Simulation summary

Hf1 Se2 Te1 (P21/m, No. 11) by HSE06 hybrid DFT => calculated band gap 0.00 eV
CaPtO2 (C2/m), temperature: 300 by Boltzmann equation in PET-MAD, on a structure that the potential relaxed and DFT didn't => share of the lattice thermal conductivity that is tunnelling between modes at 300 K by the Boltzmann equation in a learned potential 0.63 %, share of the heat-carrying phonons' scattering that is by four-phonon collisions at 300 K by the Boltzmann equation in a learned potential 6.5 %, free path beyond which half of the heat is carried at 300 K by the Boltzmann equation in a learned potential 46.0 nm, lattice thermal conductivity along a at 300 K by the Boltzmann equation in a learned potential 8.71 W/(m K), lattice thermal conductivity along b at 300 K by the Boltzmann equation in a learned potential 40.30 W/(m K), lattice thermal conductivity along c at 300 K by the Boltzmann equation in a learned potential 10.45 W/(m K)